When YNi4Au3O12 (yttrium nickel gold oxide) in Im-3 is calculated with r2SCAN+U, the Ni magnetic moment is 1.22 Bohr magnetons, the Au magnetic moment is -0.04 Bohr magnetons and the O magnetic moment is -0.08 Bohr magnetons.

When PbGdF5 in C2/c is calculated with r2SCAN, the Gd magnetic moment is 6.87 Bohr magnetons.

When C26H32Cl2N4NiO2 in P-1 is calculated with r2SCAN+rVV10, the Ni magnetic moment is 1.61 Bohr magnetons and the Cl magnetic moment is 0.05 Bohr magnetons.

When C30H22Cl4CuN8O4 in P-1 is calculated with r2SCAN+rVV10, the Cu magnetic moment is 0.59 Bohr magnetons.

When YMn4Ga4Al4 intermetallic in I4/mmm is calculated with r2SCAN, the Y magnetic moment is -0.13 Bohr magnetons, the Mn magnetic moment is 2.93 Bohr magnetons, the Ga magnetic moment is -0.06 Bohr magnetons and the Al magnetic moment is -0.08 Bohr magnetons.

We ran r2SCAN+rVV10 on TlPb2PuCl8 (thallium lead plutonium chloride) in Pmmm and found that its Pu magnetic moment is 4.78 Bohr magnetons.

When Na5Ce3O8 (sodium cerium oxide) in R-3m is calculated with r2SCAN+U, the Ce magnetic moment is 0.33 Bohr magnetons.

When Li3Y3PaS8 (lithium yttrium protactinium sulfide) in R-3m is calculated with r2SCAN, the Pa magnetic moment is 0.88 Bohr magnetons.

When double perovskite barium magnesium rhenium oxide is calculated with r2SCAN, the Re magnetic moment is 0.47 Bohr magnetons.

We ran r2SCAN on MnAu2Zn8 intermetallic in Immm and found that its Mn magnetic moment is 3.60 Bohr magnetons.

We ran r2SCAN+rVV10 on C18H12CuN2O2 in P2_1/c and found that its N magnetic moment is 0.05 Bohr magnetons, its Cu magnetic moment is 0.65 Bohr magnetons and its O magnetic moment is 0.07 Bohr magnetons.

When NiBr3 (nickel bromide) in R-3 is calculated with r2SCAN+U+rVV10, the Ni magnetic moment is 1.38 Bohr magnetons and the Br magnetic moment is -0.09 Bohr magnetons.